Calculations on PtAlSi (F-43m) with TPSS yield a density of states within about 0.2 eV of the Fermi level of 0.329 states/eV per atom and a mean Fermi velocity of 9.317 10⁵ m/s.
With optPBE-vdW, we obtain for Ti3Cu2 (I4/mmm) (at 2 GPa) a density of states within about 0.2 eV of the Fermi level of 1.087 states/eV per atom.
With r2SCAN+rVV10, we obtain for Zr3S2SeTe3 (R3) a density of states within about 0.2 eV of the Fermi level of 0.105 states/eV per atom, a shear modulus (Hill average) of 20.47 GPa, a Young's modulus (Hill average) of 50.10 GPa, an elastic constant C11 of 96.30 GPa, an elastic constant C12 of 21.16 GPa and an elastic constant C13 of 9.55 GPa.
With PBEsol, we obtain for HfPdAl2 (P4/mmm) (lattice fixed to that of HfPdGa2) a density of states within about 0.2 eV of the Fermi level of 0.408 states/eV per atom, a mean Fermi velocity of 6.187 10⁵ m/s, a Drude plasma energy (mean over directions) of 5.288 eV, a Drude plasma energy (in the basal plane) of 5.387 eV, a Drude plasma energy (along c) of 5.084 eV and a resistivity times mean free path, ρλ (mean over directions) of 11.87 10⁻¹⁶ Ω m².
With PBEsol, we obtain for Mn2Co3In (Cmmm) a density of states within about 0.2 eV of the Fermi level of 0.645 states/eV per atom, a spin polarisation near the Fermi level of 56.98 %, a shear modulus (Hill average) of 92.62 GPa, a Young's modulus (Hill average) of 240.1 GPa, a largest spin moment on one atom of 2.736 μB and a Poisson's ratio (Hill average) of 0.296.
Calculations on ScZr2N3 (P-3m1) with HSE06 yield a density of states within about 0.2 eV of the Fermi level of 0.222 states/eV per atom, a shear modulus (Hill average) of 175.8 GPa, a Young's modulus (Hill average) of 428.4 GPa, an elastic constant C11 of 482.2 GPa, an elastic constant C12 of 135.8 GPa and an elastic constant C13 of 142.7 GPa.
With r2SCAN, we obtain for La2Ir2Ni (Immm) ((001)-plane biaxial strain: +4.5%, cell clamped out of plane) a density of states within about 0.2 eV of the Fermi level of 0.521 states/eV per atom, an energy relative to the unstrained cell of 66.54 meV/atom and a mean in-plane stress, positive in tension of 9.880 GPa.
Calculations on D1a WNi4 (uniaxial strain ∥ [100]: +2%) with r2SCAN+SOC yield a density of states within about 0.2 eV of the Fermi level of 0.845 states/eV per atom, an energy relative to the unstrained cell of 2.614 meV/atom and a uniaxial stress, positive in tension of 3.897 GPa.
With r2SCAN, we obtain for dinickel germanide (P63/mmc) a density of states within about 0.2 eV of the Fermi level of 0.584 states/eV per atom.
With WC, we obtain for copper (+5.4% shear deformation between [001] and [110]) a density of states within about 0.2 eV of the Fermi level of 0.299 states/eV per atom, a mean Fermi velocity of 10.87 10⁵ m/s, a Drude plasma energy (mean over directions) of 9.087 eV and a resistivity times mean free path, ρλ (mean over directions) of 6.528 10⁻¹⁶ Ω m². Experiment gives unstrained Cu (Fm-3m) a plasma energy of 8.88 eV (Drude fit to measured dielectric function).
With PBEsol, we obtain for C54 TiGe2 (Fddd) a density of states within about 0.2 eV of the Fermi level of 0.355 states/eV per atom, a Drude plasma energy (mean over directions) of 4.888 eV and a resistivity times mean free path, ρλ (mean over directions) of 14.08 10⁻¹⁶ Ω m².
With r2SCAN+rVV10, we obtain for Co2LiSn (Fm-3m) (lattice fixed to that of Co2FeSn) a density of states within about 0.2 eV of the Fermi level of 0.510 states/eV per atom, a mean Fermi velocity of 4.491 10⁵ m/s and a largest spin moment on one atom of 0.000 μB.
With GAM, we obtain for delta-Al3Ni2 (P-3m1) (+2.25% shear strain between [0001] and [11-20]) a density of states within about 0.2 eV of the Fermi level of 0.295 states/eV per atom, an energy relative to the unstrained cell of 1.928 meV/atom and a shear stress of 2.034 GPa.
With r2SCAN, we obtain for orthorhombic tungsten monoboride (uniaxial strain ∥ [001]: +1%) a density of states within about 0.2 eV of the Fermi level of 0.365 states/eV per atom, a mean Fermi velocity of 7.066 10⁵ m/s, an energy relative to the unstrained cell of 1.307 meV/atom and a uniaxial stress, positive in tension of 4.229 GPa.
With WC, we obtain for cubic Laves phase TiCo2 a density of states within about 0.2 eV of the Fermi level of 1.388 states/eV per atom.
Calculations on HfPt2Cu (I4/mmm) with r2SCAN+SOC yield a density of states within about 0.2 eV of the Fermi level of 0.354 states/eV per atom and a mean Fermi velocity of 5.957 10⁵ m/s.
With LDA (VWN), we obtain for rock-salt HfN (Fm-3m) (+1.2% uniaxial strain along [111]) a density of states within about 0.2 eV of the Fermi level of 0.307 states/eV per atom and a mean Fermi velocity of 10.76 10⁵ m/s.
With r2SCAN+SOC, we obtain for PtAg3 (Pm-3m) (biaxial ε∥ = -1%, (111) plane) a density of states within about 0.2 eV of the Fermi level of 0.298 states/eV per atom, a mean Fermi velocity of 9.035 10⁵ m/s, an energy relative to the unstrained cell of 2.366 meV/atom and a mean in-plane stress, positive in tension of -2.397 GPa.
Calculations on B19 NbPt (+1.8% shear deformation between [010] and [001]) with HSE06 yield a density of states within about 0.2 eV of the Fermi level of 0.621 states/eV per atom, a mean Fermi velocity of 4.969 10⁵ m/s, an energy relative to the unstrained cell of 1.130 meV/atom and a shear stress of 1.222 GPa.
Calculations on V2CN (P-6m2) with optB88-vdW yield a density of states within about 0.2 eV of the Fermi level of 0.586 states/eV per atom and a mean Fermi velocity of 3.934 10⁵ m/s.
Calculations on TaNbCTe2 (C2/m) with HISS yield a density of states within about 0.2 eV of the Fermi level of 0.195 states/eV per atom.
Calculations on YPdZn4 (R3m) with r2SCAN+SOC yield a density of states within about 0.2 eV of the Fermi level of 0.493 states/eV per atom.
Calculations on RuCuAl2 (Fm-3m) with SCAN yield a density of states within about 0.2 eV of the Fermi level of 0.361 states/eV per atom and a mean Fermi velocity of 7.515 10⁵ m/s.
With r2SCAN, we obtain for MoPt3 (Pmmm) a density of states within about 0.2 eV of the Fermi level of 0.683 states/eV per atom, a mean Fermi velocity of 5.614 10⁵ m/s, a Drude plasma energy (mean over directions) of 6.674 eV and a resistivity times mean free path, ρλ (mean over directions) of 7.255 10⁻¹⁶ Ω m².